Calculated properties

LDA gives cadmium at the aluminum position in RuCuAl2 [Fm-3m] (on 1 of 16 sublattice sites) a density of states within about 0.4 eV of the Fermi level of 0.413 states/eV per atom.

r²SCAN predicts that a (11-20)-oriented surface of Sc4IrCu2In [R-3m] (d_slab = 4.6 Å) has a work function of 3.42 eV.

r²SCAN gives a (100)-oriented surface of Y2Al3Si2 [C2/m] (d_slab = 5.0 Å) a surface energy of 1.24 J/m2.

r²SCAN predicts that Fe5Ga [C2/m] has an energy of formation of -0.09 eV/atom.

LAK gives Sr2Sb2O4BrCl [Pm] (remark: doubtful: it includes the strain energy of another functional's geometry) an energy of formation of -2.35 eV/atom.

GGA-PBEsol predicts that a (10-11)-oriented surface of Ni3Ge2 [R-3m] (d_slab = 8.3 Å) has a work function of 4.68 eV.

TM predicts that Ga substituting for Zr in monoclinic ZrO2 [P21/c] (1 in 8) (remark: doubtful) has a net spin moment of the cell of 1 μB.

MACE-MPA-0 (machine-learned potential) gives a neutral Ir vacancy in Ir3In7 [Im-3m] (40-atom cell, Ir-rich) a defect formation energy of 0.89 eV.

sX-LDA predicts that phosphorus at the sulfur position (site 3 of 3) in CdZn3S3Te [Cm] (on 1 of 12 sublattice sites) has a calculated widest gap near the Fermi level of 0.493 eV, a calculated gap between filled and empty levels of 0.000 eV, a net spin moment of the cell of 1 μB and a largest spin moment on one atom of 0.231 μB.

r²SCAN predicts that CrMn2Ga [P4/mmm] (remark: doubtful) has a net moment of 1.04 μB/atom.

r²SCAN gives BaGaP2O8 [C2/m] a lattice constant a of 8.112 Å, a lattice constant b of 5.169 Å and a lattice constant c of 7.779 Å.

r2SCAN+D3(BJ)+SOC gives a (010)-oriented surface of ZrTaW2C4 [P2_1/m] (d_slab = 7.8 Å) a density of states within about 0.2 eV of the Fermi level of 0.387 states/eV per atom.

r²SCAN gives copper at the cadmium position in MgCd2ZnO4 [C2/m] (on 1 of 8 sublattice sites) a lattice constant a of 10.58 Å, a lattice constant b of 3.145 Å, a lattice constant c of 5.415 Å, a mean distance from the doped site to its 6 nearest neighbours of 2.207 Å and a change in volume per atom of -1.423 %.

PET-OMat-S (machine-learned potential) predicts that TiW4Si10 [I4/mmm] has an energy of formation of -0.35 eV/atom.

r2SCAN+D3(BJ) predicts that Rb substituting for Cs in Cs2VCl4Br2 [I4/mmm] (1 in 8) (remark: doubtful: the reference from which the result counts may be unsound) has a substitution energy of -0.37 eV.

GGA-PBEsol gives a neutral oxygen vacancy in Ra2ScPtO6 [Fm-3m] (cell size N_atoms = 40) a density of states within about 0.4 eV of the Fermi level of 0.582 states/eV per atom.